reactant adduct in the vapor-phase protolysis step CuCl + H2O2 → Cu(OOH) + HCl, singlet by PBE0-D3(BJ)//ωB97X-D3(BJ) (remark: not checked against measurements) => H − H(separated reactants) at 298 K -94.7 kJ/mol
reduced-density amorphous InGaZnO4 (ρ = 5.53 g cm⁻³), In atom (neighbours O at 2.14, 2.16, 2.18, 2.22 and 2.31 Å; nearest metal Ga at 3.11 Å; 2.08 Å from the defect) at an O vacancy (charge +1; the missing O was bonded to 2 In and 1 Zn; nearest metals In at 2.1 Å, In at 2.1 Å, Zn at 2.7 Å, Zn at 3.6 Å and Zn at 3.7 Å) by r²SCAN (remark: not checked against measurements; a learned potential made the glass; it may ionize in a larger cell; this method's Ga and In couplings were 30 to 70% too small in two measured radicals; the isotropic part lacks core polarization; this form is never the stable one in HSE06) => Fermi contact term for ¹¹⁵In 1537 MHz, principal value of A(¹¹⁵In) with the smallest magnitude 1497 MHz, ¹¹⁵In HFCC (intermediate-magnitude principal component) 1500 MHz, ¹¹⁵In hyperfine interaction along the principal axis of strongest coupling 1612 MHz
O-deficient t-HfO2 (P42/nmc) with 3.12% of O sites vacant and uncompensated, clamped to the polar phase's (111) plane at -2% biaxial strain, in its own lowest orientation, Hf32O62 cell by r²SCAN+rVV10 (remark: this method missed its lab check; the tetragonal cell is distorted, and is tetragonal only on average) => average clamped static dielectric constant 22.2, static κ normal to the film at fixed strain, fourfold axis about 55° off the film normal 18.5, lowest principal clamped static permittivity ε^S 15.9, middle eigenvalue of the static dielectric tensor at fixed strain 21.2, largest principal static dielectric constant at fixed strain 29.4
clean Co(0001), Ru atom (in C8H10O2Ru; bonded to 6 C, and to 2 Co of the surface) of the adsorbed product of the step Ru(dmbd)(CO)3 → Ru(dmbd)(CO)2* + CO* (dmbd = 2,3-dimethylbutadiene), coverage 1.19 per nm² by PBEsol ΔSCF on r²SCAN+rVV10 geometries (remark: not checked against measurements; the product may have lower forms; less sure for a transition metal in a compound) => core-level Ru 3d5/2 binding-energy shift (relative to Ru bonded to 7 C in gaseous Ru(dmbd)(CO)3, after adding the adsorbate-free surface's work function) -2.13 eV
•N≡Ga3 center near the interface of SiO2 on GaN(1-100), 0.7 Å into the GaN from interface 2, total charge 0, reaction: N• + H2 → N-H + H by LC-ωPBE (remark: one path at one site in one model; not checked against measurements) => initial-state energy relative to the isolated neutral dangling bond and gas-phase H2 0.02 eV, relative energy of the transition state (zero: separated neutral dangling bond and H2 gas molecule) 0.31 eV, FS energy referenced to the separated reactants, neutral dangling bond and gas-phase H2 -0.51 eV, reaction energy for infinitely separated reactants and products -0.53 eV
dissociation of adsorbed CH3C(CH2)CH3 into adsorbed CH3C(CH)CH3 and H on Ru(10-15) by rev-vdW-DF2 (remark: this method missed its lab check) => reaction barrier measured from the adsorbed reactant 0.57 eV, TS energy vs. gas-phase reactant -1.23 eV
reaction Al(CH3CH(CH2)CH3)2(Cp)* → Al(CH3CH(CH2)CH3)2* + (Cp)* on Al-terminated γ-TiAl(110) by optB88-vdW//rev-vdW-DF2 (remark: the same calculation in rev-vdW-DF2 missed its lab check; no saddle was found on the path) => maximum energy along the proposed reaction path, relative to the adsorbed reactant 0.00 eV, energy of the highest point on the proposed path relative to the gas-phase reactant -0.97 eV
rearranged form of bare C54-TiSi2(001), after adsorbing 7.7 H per nm², removal of one surface atom as SiH4(g), 1.57 nm² cell by rev-vdW-DF2//r²SCAN+rVV10 (remark: not checked against measurements; a rebuilt layer, which a real surface needn't reach; an upper bound) => removal energy at the easiest site found, with any ligands taken from the surface 1.76 eV
P substituting for Al at the Σ3 (112)[1-10] symmetric tilt grain boundary in L12 Al3Sc, substituting for Al 0.3 Å from the boundary plane, one solute atom per 1.64 nm² by r²SCAN (remark: not checked against measurements) => energy of the segregated solute minus that of the solute on a substitutional site in bulk Al3Sc -1.03 eV
A15 Mo3Si, averaged over orientations, single crystal with fully diffuse surfaces by RPBE + a Boltzmann size-effect model (remark: not checked against measurements; its bulk resistivity comes from a calculation that missed its lab check) => film resistivity ρ at t = 5 nm, T = 295 K 23.6 μΩ-cm, film resistivity ρ at t = 10 nm, T = 295 K 18.9 μΩ-cm, film resistivity ρ at t = 20 nm, T = 295 K 16.5 μΩ-cm, film resistivity ρ at t = 50 nm, T = 295 K 15.1 μΩ-cm
amorphous Al2O3 with 7.2 OH per nm², surface Al atom (bonded to 5 O, and to N of the adsorbate; 1.8 Å below the adsorbate-free surface's top heavy atom) beside intact adsorbed NMe3, coverage 0.90 per nm² by r²SCAN on r²SCAN+rVV10 geometries (remark: one small patch, and a learned potential made the glass; the surface is metastable, as it has a lower form) => Q_Bader of Al (ground state) 2.51 e, final-state partial charge on Al from Bader analysis, including the charge of the core hole 2.90 e
N adsorbed on clean Mo(110), coverage 10.7 nm⁻², 0.84 nm² cell by r²SCAN+rVV10 (remark: a rebuilt layer, which a real surface needn't reach; from a provisional projection) => mean N-Mo ICOHP for added nitrogen bonded to 3 Mo -5.60 eV, mean ICOBI per N–Mo bond, added N with 3 Mo neighbours 0.84